We ran optB88-vdW//rev-vdW-DF2 on CH₃N* → CH₂N* + H* on Pt(111) (remark: the same calculation in rev-vdW-DF2 missed its lab check) and found that its activation barrier from the adsorbed reactant is 1.28 eV. When substitutional Sn on the Sb site (Sn_{Sb}) in GaSb (charge state -1) is calculated with DFT-PBEsol (remark: the host's gap nearly or wholly closes in this functional), the on-site force constant of Sn (in any direction) is 9.6 eV/Å². When cluster of 6 Re atoms on Cu(100) (no chemical reaction with the support) is calculated with r²SCAN+rVV10 (remark: this method missed its lab check), the energy of the heaped or upright form less the flat-lying form is 0.71 eV. We ran HSE06 ΔSCF on r²SCAN+rVV10 geometries on a surface O atom (bonded to 3 Hf, and to Ti of the adsorbate; 1.5 Å below the adsorbate-free surface's top heavy atom) beside the adsorbed product of the step O-H* + Ti(OiPr)4 → O-Ti(OiPr)3* + iPrOH on hydroxylated monoclinic HfO₂(1̄11) slab carrying 2.3 terminal OH groups, 2.3 bridging OH groups and 2.3 H₂O molecules per square nanometer of surface (0.76 nm⁻² coverage) (remark: its lab check passed, but had no case like this; the product may have lower forms) and found that its core-level O 1s binding energy (from the vacuum level of the adsorbate-free surface, calibrated to one measured line) is 534.77 eV and its core-level O 1s binding-energy shift (relative to the substrate's own line) is 0.04 eV. When a Zn atom (bonded to 4 O; 3.97 Å from the defect) at interstitial H (charge -1; as a hydroxyl; nearest metals Zn at 2.6 Å, Zn at 2.7 Å, Zn at 2.9 Å, Ga at 3.0 Å and In at 3.2 Å) in amorphous In-Ga-Zn oxide (In:Ga:Zn = 1:3:6) is calculated with LAK on r²SCAN geometries (remark: such values missed their lab check; a learned potential made the glass; it may ionize in a larger cell; metals trap two of the electrons, and in HSE06 such forms are almost never as stable as charge +1), the quadrupole coupling C_Q of ⁶⁷Zn is 27.7 MHz. We ran DFT (r2SCAN) on an extra Ag atom in amorphous La2O3 (charge -1, mean over cells' lowest sites) (remark: this method missed its lab check; a learned potential made the glass) and found that its distance from Ag to its nearest atom is 2.75 Å. We ran transition-state theory on r²SCAN+rVV10 on the ligand transfer F* + CCl4 → Cl* + CFCl3, which hands Cl to a top La atom (originally bonded to 9 F) on (0001)-oriented LaF₃ surface (A = 1.33 nm² per surface cell) (remark: this method missed its lab check on barriers; a lower path may exist; other bonds change too) and found that its log10 of the rate of crossing the barrier in s⁻¹ (from the gas at 1 Torr, per free site, 150 °C) is -11.7, its log10 of the rate of crossing the barrier in s⁻¹ (from the gas at 1 Torr, per free site, 250 °C) is -9.0, its log10 of the rate of crossing the barrier in s⁻¹ (from the gas at 1 Torr, per free site, 350 °C) is -7.1, its log10 of the rate constant of crossing the barrier in s⁻¹ (from the adsorbed state, 150 °C) is -6.7, its log10 of the rate constant of crossing the barrier in s⁻¹ (from the adsorbed state, 250 °C) is -2.9 and its log10 of the rate constant of crossing the barrier in s⁻¹ (from the adsorbed state, 350 °C) is -0.3. We ran RPBE ΔSCF on r²SCAN+rVV10 geometries on a Cl atom (in ClSi; bonded to Si) of reacted SiCl4 (split into ClSi (on Ta) and 3 × Cl (on Ta)) on pristine Ta(110) (0.81 nm⁻² coverage) (remark: not checked against measurements; other products may be lower) and found that its core-level Cl 2p3/2 binding-energy shift (relative to Cl bonded to Si in gaseous SiCl4, after adding the adsorbate-free surface's work function) is -3.02 eV. When a N–vacancy defect pair (N_{O}–Va_{Y}) in C-type Y₂O₃ (charge -3, spin 1/2, on the Y site with 6 O at a mean 2.28 Å, about C1 symmetry, nucleus: O with 4 Y at 2.23 to 2.43 Å, 2.87 Å from the atom with the most spin) is calculated with hybrid DFT (HSE06), the isotropic ¹⁷O hyperfine coupling a is -4.15 MHz, the axial ¹⁷O hyperfine coupling b (A∥ = a + 2b) is -2.77 MHz, the quadrupole coupling eQVzz/h of ¹⁷O is 0.67 MHz, the field-gradient asymmetry η is 0.42, the net spin on the atom (in its Voronoi cell) is 0.016 electrons and the net s spin on the atom (in its PAW sphere) is 0.001 electrons. We ran PBE0-D3(BJ)/SMD//B3LYP-D4 with no outer waters and a literature proton hydration energy on the loss of H⁺ from [Pd(C₂H₄NO₂)(H₂O)₂]⁺ to give [Pd(C₂H₄NO₂)(OH)(H₂O)] in water (ligand, in any protonation state: glycinate) (remark: the same calculation in ωB97M-V/SMD missed its lab check; the method's mean absolute error on like measurements is 4.1 log units; a structure keeps a stray imaginary mode) and found that its pKa at 25 °C is 5.9. When substitutional Y on the Ge site (Y_{Ge}) in rutile GeO₂ (space group P4₂/mnm, No. 136) (charge +1, spin 1, about C2v symmetry, nucleus: O with 3 Ge at 1.88 to 1.92 Å, 2.59 Å from the atom with the most spin, mean of 4 alike) is calculated with hybrid DFT (HSE06), the principal ¹⁷O hyperfine value (smallest in size) is 0.10 MHz, the principal ¹⁷O hyperfine value (middle in size) is 0.42 MHz, the principal ¹⁷O hyperfine value (largest in size) is -10.9 MHz and the core-polarization part of the isotropic ¹⁷O hyperfine coupling is 2.95 MHz. When substitutional Pb on the Zr site (Pb_{Zr}) in monoclinic ZrO₂ (space group P2₁/c, No. 14) (charge -1, spin 1/2, about C1 symmetry, nucleus: O with 3 Zr at 2.10 to 2.22 Å and 1 Pb at 2.43 Å, 2.43 Å from the atom with the most spin) is calculated with hybrid DFT (HSE06) (remark: this charge is never the stable one), the principal ¹⁷O hyperfine value (smallest in size) is -30.2 MHz, the principal ¹⁷O hyperfine value (middle in size) is -30.3 MHz, the principal ¹⁷O hyperfine value (largest in size) is -53.5 MHz and the core-polarization part of the isotropic ¹⁷O hyperfine coupling is 5.91 MHz. When out-diffusion of C at the γ-TiAl(110) surface terminated by Al (indices of the four-atom cell, 1.5 C atoms/nm², from its most stable site up to 2.15 Å deep to that on the surface) is calculated with BEEF-vdW on rescaled rev-vdW-DF2 geometries (remark: not checked against measurements), the overall barrier (without zero-point energy) is 2.20 eV. We ran HSE06 ΔSCF on a Si atom (bonded to 1 H at 1.60 Å and 3 Si at 2.32 to 2.35 Å; bonded to the added H; 6.2 Å into the Si from the interface) at interstitial H (charge +1; 7.0 Å into the Si from the interface) in a stack of SiO₂/Si(001) stack (remark: atoms' shifts narrowly missed their lab check; one small model of the interface; the frozen core made Si's shifts 12% too large in test molecules) and found that its core-level Si 2p binding-energy shift (relative to the mean line inside the Si without the defect) is 1.13 eV. When interstitial N near the a-SiO₂/a-InGaZnO₄ interface (1.8 Å into the amorphous InGaZnO4 from interface 2, bonded to 1 Ga + 2 O at charge +3, bonded to 1 In + 1 O + 1 Si + 1 Zn at charge -1) is calculated with TASK (remark: one site in one model; the glass itself may hold the carrier; includes a wider rearrangement of the stack; its depth differs with its charge; the same calculation in HSE06 missed its lab check), the transition level above valence band of amorphous InGaZnO4 (0/-1) is 2.44 eV. We ran PW6B95-D3(BJ)//ωB97X-D3(BJ) on the gas-phase insertion reaction of SiHCl with ZrCl₄ giving Zr(SiHCl₂)Cl₃ (remark: the same calculation in ωB97M-V missed its lab check on transition metals' reaction enthalpies; the bond is only partly broken in the product) and found that its reaction enthalpy at 298 K is -98.3 kJ/mol. We ran DFT (r2SCAN) on an Al–H defect pair (Al_{Zr}–Hᵢ) in ordered Hf₀.₅Zr₀.₅O₂ (space group Pc, No. 7) (total spin moment of 1 μB in the -1 charge state and 0 μB in the -2 charge state, with a metastable structure in the -1 charge state) (remark: one charge is never the lowest (negative U); such energies were too low in their lab check) and found that its vertical emission energy if radiative (electron capture at charge -1) is 0.42 eV and its vertical photoionization energy (electron release from charge -2) is 4.30 eV. When the transition state of the gas-phase oxidative addition Mo(EtCp)2 + H2O → MoH(EtCp)2(OH) (triplet path) is calculated with ωB97X-D3(BJ), the magnitude of the imaginary frequency is 877 cm-1, the total Hirshfeld charge on the first reactant's atoms is 0.35 e and the net spin population on the first reactant's atoms is 1.69. When an Au adatom on Rh(111) is calculated with r²SCAN+rVV10 (remark: this method missed its lab check on metal adatoms; the slab's magnetism may be an artefact), the adsorption energy from the free atom (negative if bound) is -3.466 eV. When the etch step SOCl2(g) → Cl (on 1 Mg) + SOCl (on 2 Mg and 1 O), with the surface's Mg-O parted (SOCl2 breaking its S-Cl bond) on (100) face of MgO with no preadsorbed species (1.41 nm² slab model) is calculated with rev-vdW-DF2//r²SCAN+rVV10 (remark: not checked against measurements; a lower path may exist), the activation barrier (from the adsorbed state) is 0.70 eV, the transition-state energy (relative to the separated reactants) is 0.03 eV, the reverse barrier is 1.19 eV and the overall barrier (largest rise from any state to a later one) is 0.70 eV. We ran hybrid DFT (HSE06) on Al₂SiO₅/GaN(0001) interface with a nearby oxygen vacancy (2.4 Å into the amorphous Al2SiO5 from interface 1, the Ga face, (0001), of GaN against Al2SiO5, total charge +1, reaction: among the atoms of Si-H-Si, a step that breaks O-Al, O-Si, O-Al and Si-H and forms O-H, Al-O and Si-Si) (remark: one path at one site in one model; the products have a lower arrangement; not checked against measurements) and found that its reaction energy (final less initial state) is 0.94 eV. We ran r²SCAN+rVV10 on a restructured form of adsorbate-free C54-TiSi₂(001) after adsorbing 7.7 Cl per nm² (A = 1.57 nm² per surface cell) (remark: a rebuilt layer, which a real surface needn't reach; from a provisional projection) and found that its mean ICOHP of the intact back bonds to Si before the modification (lifted surface Ti bonded to 4 Cl of the added atoms) is -2.03 eV and its mean ICOHP of the intact back bonds to Si after the modification (lifted surface Ti bonded to 4 Cl of the added atoms) is -2.27 eV. We ran DFT (r2SCAN) on a Ga atom (bonded to 5 O; 3.89 Å from the defect) at interstitial H (charge -1; as H on metal; nearest metals Ga at 1.6 Å, Ga at 2.0 Å, Ga at 3.1 Å, Ga at 3.6 Å and Ga at 3.6 Å) in Ga₂O₃ (amorphous) (remark: such values missed their lab check; a learned potential made the glass; usually not the lowest form at this charge) and found that its quadrupole coupling C_Q of ⁷¹Ga is -29.3 MHz and its field-gradient asymmetry η is 0.29. When the band of the rock of CH3 bonded to Si (mixed with the antisymmetric Si-C stretch of CH3 bonded to Si; motion of the slab's own bonds; the 3rd highest in wavenumber of 3 such; 2 modes per cell) at the reacting site before the step O-SiMe3* + SiH2Cl2 → O-SiH2Cl* + SiMe3Cl (earlier: SiMe3(NMe2) binds at O-H and loses NMe2 as HNMe2) on alpha-cristobalite SiO₂ (101) surface carrying 4.9 × 10¹⁴ single silanols/cm² (A_cell = 1.6 nm²) is calculated with r²SCAN+rVV10 (remark: less sure, as it couples to atoms that were held), the share of the named motion in the band is 51 %. We ran r²SCAN+rVV10 on the band of the less bonded N-H stretch of hydrogen-bonded NH2 bonded to Al (one mode per cell) at the reacting site after the step N-H* + HfCl4 → N-HfCl3* + HCl on AlN(101̄0) fully covered with Al–NH₂ and N–H groups (one adsorbate per top-layer Al or N) (A_cell = 0.9 nm²) (remark: noisy force constants; the product may have lower forms) and found that its harmonic wavenumber is 3571 cm-1 and its harmonic wavenumber with D in place of H is 2616 cm-1. When an O atom (neighbours Zn at 1.98 Å (which has 4 O), Zn at 2.10 Å (4 O), In at 2.11 Å (5 O), In at 2.15 Å (5 O)) in amorphous In-Zn oxide (In:Zn = 1:2) (defect-free, quenched sample 6, 1 eV broadening, energy scale calibrated to ZnO's measured peak) is calculated with LAK with a full core hole on r²SCAN geometries (remark: not checked against measurements; a learned potential made the glass), the peak cross-section of the O K-edge absorption (1st of 2 peaks) is 1.05 Mb and the peak cross-section of the O K-edge absorption (2nd of 2 peaks) is 0.70 Mb. We ran HSE06 on r²SCAN geometries on an O atom (bonded to 2 Ga and 2 Zn; 3.15 Å from the defect) at interstitial H (charge -1; as a hydroxyl; nearest metals In at 2.6 Å, Ga at 2.6 Å, In at 2.7 Å, Ga at 2.8 Å and In at 2.8 Å) in amorphous In-Ga-Zn oxide (In:Ga:Zn = 2:3:1) (remark: such values missed their lab check; a learned potential made the glass; metals trap two of the electrons, and in HSE06 such forms are almost never as stable as charge +1; includes a lasting rearrangement of the glass) and found that its quadrupole coupling C_Q of ¹⁷O is 3.45 MHz. When a freestanding [101̄0]-oriented nanowire, 0.45 nm in diameter, of TaSi₂ (space group P6₂22, No. 180) (9 atoms per unit cell, composition Ta₃Si₆, T = 300 K, transport along the wire axis) is calculated with RPBE on rescaled r²SCAN geometries (remark: not checked against measurements; partly reconstructed from the ideal cut), the ballistic conductance is 2.00 G₀, the ballistic conductance per cross-sectional area is 0.967 ×10¹⁵ S/m², the ratio to the bulk's ballistic conductance per area is 2.74 and the ratio to the bulk's conductivity (at the same constant relaxation time) is 3.31. We ran r²SCAN + T-matrix and Boltzmann transport on a Mn interstitial (Mnᵢ) in α-Al₂O₃ (defect charge +3, spin moment 2 μB, concentration 1·10²⁰ cm⁻³, neglecting scattering by free electrons and holes) (remark: this method missed its lab check on dopants that give free carriers; the defect's scattering is probably a little low; leaves out scattering by the defect's spin or reorientation) and found that its mean phonon-defect scattering rate (2 THz) is 2.5 ns⁻¹, its mean phonon-defect scattering rate (3 THz) is 13 ns⁻¹, its mean phonon-defect scattering rate (4 THz) is 44 ns⁻¹, its mean phonon-defect scattering rate (6 THz) is 300 ns⁻¹, its mean phonon-defect scattering rate (8 THz) is 240 ns⁻¹ and its mean phonon-defect scattering rate (12 THz) is 240 ns⁻¹. When Ni(CH2CHCH2)Cp adsorbed on Ni/Si-terminated NiSi(111) precovered with 4.3 I per nm² (lateral cell area: 1.16 nm²) is calculated with RPBE//rev-vdW-DF2 (remark: the same calculation in rev-vdW-DF2 missed its lab check on clean surfaces), the formation energy (against Ni(CH2CHCH2)Cp(g)) is 0.77 eV. When one impact of a neutral 5 eV F atom on bare a-InGaZnO₄ surface (along the surface normal, aiming point 0.1 Å from the uppermost In atom, trajectory missing O at the top by 1.69 Å and In 1.2 Å below the top by 0.10 Å, 0 K slab, at the instant of maximum force on the projectile) is calculated with r²SCAN+rVV10 on r²SCAN geometries (remark: not checked against measurements; one trajectory, not a mean; a learned potential made the glass), the potential energy (relative to the slab at rest and the projectile far away) is 3.44 eV. We ran r²SCAN+rVV10 on the reaction Zr* + 4 F* + CF3COOH(g) → ZrF3(CF3COO)(g) + HF(g) at the added Zr atom (originally bonded to 6 F) on β-ZrF₄(100) with one added ZrF₄ unit (A = 1.54 nm² per surface cell) (remark: this method missed its lab check on which materials etch) and found that its overall reaction energy per atom removed is 2.29 eV.